First-principles data

- tetragonal cesium platinum hydride (Cs2PtH4) [P4_2/mnm, #136], (100) surface, 15.2 Å film: vdW-DF3-opt1 (remark: doubtful: it includes the strain energy of another functional's geometry) surface energy 0.25 J/m2
- cubic intermetallic WAl [Fd-3m, #227], (111) surface, 10.8 Å film: PBEsol surface energy 2.29 J/m2
- orthorhombic intermetallic MnCo2Ga8 [Cmmm, #65], (110) surface, 6.4 Å film: r2SCAN (remark: doubtful: it includes the strain energy of another functional's geometry) surface energy 1.21 J/m2
- In3GaPAs3 [Cm], (010) surface, 6.3 Å film: PET-OMat-S (machine-learned potential) surface energy 0.51 J/m2
- orthorhombic gold indium antimonide (Au3In5Sb) [Imm2, #44], (010) surface, 13.9 Å film: BEEF-vdW surface energy 0.43 J/m2
- tetragonal intermetallic NbV4W5 [P4/mmm, #123], (110) surface, 8.7 Å film: SevenNet-0 (machine-learned potential) surface energy 3.47 J/m2
- CuGeNO [Pmc21], (010) surface, 13.5 Å film: SOGGA (remark: doubtful: it includes the strain energy of another functional's geometry) surface energy 1.45 J/m2
- tetragonal intermetallic MgPtIn [I4mm, #107], (100) surface, 5.2 Å film: MACE-MPA-0 (machine-learned potential) surface energy 1.08 J/m2
- rhombohedral lithium tin sulfide (LiSnS2) [R-3m, #166], (10-10) surface, 5.4 Å film: CHGNet 0.3.0 (machine-learned potential) surface energy 0.18 J/m2
- rhombohedral tantalum niobium carbide (TaNbC2) [R3m, #160], (11-20) surface, 4.6 Å film: PBEsol surface energy 3.65 J/m2
- NiCuF6 [R-3], (11-20) surface, 12.2 Å film: r2SCAN+rVV10 (remark: doubtful: it includes the strain energy of another functional's geometry) surface energy 1.07 J/m2
- tetragonal nickel gallium arsenide (Ni7GaAs2) [I4/mmm, #139], (100) surface, 3.6 Å film: HSE06 (remark: doubtful: it includes the strain energy of another functional's geometry) surface energy 1.55 J/m2
- tetragonal intermetallic ScVFe2 [P4/mmm, #123], (110) surface, 8.2 Å film: PET-OMat-S (machine-learned potential) surface energy 1.89 J/m2
- tetragonal intermetallic Pt5Ni4Cu [P4/mmm, #123], (110) surface, 3.8 Å film: EAM (force field) surface energy 2.57 J/m2
- SrAg2Al2 [I4/mmm], (100) surface, 8.7 Å film: LDA (remark: doubtful: it includes the strain energy of another functional's geometry) surface energy 1.06 J/m2
- tetragonal silver indium diselenide, (110) surface, 6.4 Å film: LDA (remark: doubtful: it includes the strain energy of another functional's geometry) surface energy 0.42 J/m2